Calculated properties

La₂Pd₃ZnGe₄ (P4̄m2), neutral interstitial zinc (Znᵢ), 30-atom cell, μ_i = μ_i(pure element) by PET-MAD-S 1.6 (machine-learned potential) → ΔE_f 1.82 eV
Y8As4P3S (R-3m), neutral Y vacancy (next to 3 As, 2 P and 1 S), 32-atom cell, from the pure elements by mBEEF (remark: doubtful: it includes the strain energy of another functional's geometry) → ΔE_f 5.44 eV
Hf₆CN₂ (P3̄1m), neutral hydrogen interstitial (Hᵢ), 27-atom cell, μ_i = μ_i(pure element) by HSE06 hybrid DFT (remark: doubtful: it includes the strain energy of another functional's geometry) → ΔE_f -1.16 eV
Hg₃ZnSe₂Te₂ (R3m), neutral vacant mercury site (Va_Hg) (site 3 of 3), 32-atom cell, μ_i = μ_i(pure element) by r2SCAN meta-GGA (remark: doubtful) → ΔE_f 1.14 eV
BaIrNiAs₂ (I4̄m2), neutral interstitial nickel (Niᵢ), 25-atom cell, μ_i = μ_i(pure element) by r2SCAN meta-GGA → ΔE_f 1.00 eV
Pd2Ni2GeSi (P4mm), neutral Pd vacancy (next to 4 Ge, 4 Ni, 4 Pd and 1 Si), 24-atom cell, from the pure elements by DFT (PBEsol) → ΔE_f 1.77 eV
Cd₃Hg₅Te₈ (Cm), neutral hydrogen interstitial (Hᵢ), 32-atom cell, μ_i = μ_i(pure element) by r2SCAN meta-GGA → ΔE_f 1.40 eV
TaNb₂WSe₈ (Pmm2), neutral oxygen interstitial (Oᵢ), 24-atom cell, μ_i = μ_i(pure element) by rVV10 → ΔE_f -1.66 eV
YScCu (I4mm), neutral Sc vacancy, 27-atom cell, from the pure elements by DFT (PBEsol) → ΔE_f 1.43 eV
LaYAgZn (P4mm), neutral Y vacancy, 32-atom cell, from the pure elements by PET-OMat-S (machine-learned potential) → ΔE_f 1.99 eV
Nb₂RhS₆, neutral vacant rhodium site (Va_Rh) in a sheet, 45-atom cell, μ_i = μ_i(pure element) by mBEEF (remark: doubtful: it includes the strain energy of another functional's geometry) → ΔE_f 3.11 eV
Cd₂HgSeTe₂ (Cm), neutral cadmium antisite on the mercury site (Cd_Hg), 36-atom cell, μ_i = μ_i(pure element) by PET-OMAD-S (machine-learned potential) → ΔE_f -0.56 eV
ScGaAl₂N₄ (Cmmm), neutral vacant scandium site (Va_Sc), 32-atom cell, μ_i = μ_i(pure element) by SCAN+rVV10 (remark: doubtful: it includes the strain energy of another functional's geometry) → ΔE_f 8.68 eV
Mg₂TaAlB₈ (P6/mmm), neutral vacant tantalum site (Va_Ta), 48-atom cell, μ_i = μ_i(pure element) by DFT (PBEsol) → ΔE_f 4.08 eV
PbCl₂ (Fm3̄m), neutral interstitial lead (Pbᵢ), 24-atom supercell, Pb-rich conditions by HSE06 hybrid DFT (remark: doubtful: it includes the strain energy of another functional's geometry) → ΔE_f 2.75 eV
Ba₆HfO₈ (Fm3̄m), neutral vacant barium site (Va_Ba), 30-atom cell, μ_i = μ_i(pure element) by r2SCAN meta-GGA → ΔE_f 7.38 eV
YCu₂Ga₂ (I4/mmm), neutral vacant copper site (Va_Cu), 25-atom cell, μ_i = μ_i(pure element) by DFT-LDA (remark: doubtful: it includes the strain energy of another functional's geometry) → ΔE_f 1.04 eV
In₈P₅As₃ (P3m1), neutral interstitial indium (Inᵢ), 48-atom cell, μ_i = μ_i(pure element) by r2SCAN meta-GGA (remark: doubtful) → ΔE_f 2.67 eV
ZnNbF₆ (P312), neutral interstitial fluorine (Fᵢ), 24-atom cell, μ_i = μ_i(pure element) by PET-MAD-S 1.6 (machine-learned potential) → ΔE_f -3.33 eV
NbPtGe (P6̄m2), neutral vacant niobium site (Va_Nb), 36-atom cell, μ_i = μ_i(pure element) by HSE06 hybrid DFT (remark: doubtful: it includes the strain energy of another functional's geometry) → ΔE_f 0.55 eV
TiNbCo₈Al₂ (P3m1), neutral titanium antisite on the aluminum site (Ti_Al) (next to 3 Al, 12 Co and 1 Ti), 36-atom cell, μ_i = μ_i(pure element) by BEEF-vdW (remark: doubtful: it includes the strain energy of another functional's geometry) → ΔE_f -0.39 eV
Nb7Mo (P4/mmm), neutral Nb vacancy (site 1 of 4), 32-atom cell, Mo-rich by DFT (PBEsol) → ΔE_f 2.96 eV
Au₂AgSn (P4/mmm), neutral vacant gold site (Va_Au), 32-atom cell, μ_i = μ_i(pure element) by DFT (PBEsol) → ΔE_f 0.57 eV
NaNbO3 (Pmc21), neutral O vacancy (site 2 of 4), 40-atom cell, from the pure elements by r2SCAN meta-GGA (remark: doubtful: a label or description may not fit the structure that was computed) → ΔE_f 5.85 eV
Ba₈AuAg₃ (R3̄m), neutral vacant barium site (Va_Ba) (next to 3 Ag), 24-atom cell, μ_i = μ_i(pure element) by DFT (PBEsol) → ΔE_f 1.22 eV
Mg₂FeRh₄Ge (P4/mmm), neutral iron antisite on the magnesium site (Fe_Mg) (site 2 of 2), 32-atom cell, μ_i = μ_i(pure element) by PET-OMat-S (machine-learned potential) → ΔE_f 0.97 eV
CsKZnSn (Ama2), neutral vacant zinc site (Va_Zn), 32-atom cell, μ_i = μ_i(pure element) by optPBE-vdW (remark: doubtful: it includes the strain energy of another functional's geometry) → ΔE_f 0.89 eV
GaAl2N2As (P3m1), neutral As vacancy (site 1 of 2), 48-atom cell, from the pure elements by HSE06 hybrid DFT (remark: doubtful: it includes the strain energy of another functional's geometry) → ΔE_f -0.47 eV
SnGe2SSe2 (P1), neutral S-on-Se antisite (site 3 of 4), 36-atom cell, from the pure elements by DFT (PBEsol) → ΔE_f -0.06 eV
BaTiAs2O8 (P-3), neutral Ti interstitial, 36-atom cell, from the pure elements by PET-OMat-S (machine-learned potential) → ΔE_f -3.01 eV
K₃CuC₄N₄ (R3c), neutral interstitial potassium (Kᵢ), 48-atom cell, μ_i = μ_i(pure element) by SCAN+rVV10 (remark: doubtful: it includes the strain energy of another functional's geometry) → ΔE_f 1.35 eV
Cu₂CdSnS₃Se (Cm), neutral vacant sulfur site (Va_S) (site 1 of 2), 32-atom cell, μ_i = μ_i(pure element) by AM05 (remark: doubtful: it includes the strain energy of another functional's geometry) → ΔE_f 1.50 eV